Calculated properties

When La2GaGe (Fm-3m) is calculated with DFT-PBEsol, the heat of formation is -0.6 eV per atom.
When tetragonal LaRuCoB2 (I-4m2, No. 119) is calculated with DFT-PBEsol (remark: without LO-TO splitting), the highest phonon wavenumber at q = 0 (without LO–TO splitting) is 654 cm-1.
When rhombohedral Zr2CrN (R-3m, No. 166) is calculated with DFT-PBEsol, the bulk modulus is 134 GPa.
We ran HSE12 on triclinic TlHHfF6 (P1, No. 1) and found that its calculated minimum direct band gap is 7.392 eV.
When cubic CdZnSc4O8 (F-43m, No. 216) is calculated with rSCAN (remark: doubtful: it includes the strain energy of another functional's geometry), the heat of formation is -3.2 eV per atom.
When trigonal HfZrSnSe6 (P312, No. 149) ((0001)-plane biaxial strain: -0.5%) is calculated with rVV10, the lowest zone-centre optic mode frequency (negative when imaginary) is 34.22 cm-1.
We ran SevenNet-0 (machine-learned potential) on Rb2CdF4 (I4/mmm) and found that its mean atomic volume is 21 Å³ per atom.
When orthorhombic Ti2Co2Al (Immm, No. 71) is calculated with DFT-PBEsol (remark: without LO-TO splitting), the highest phonon wavenumber at q = 0 (without LO–TO splitting) is 402 cm-1.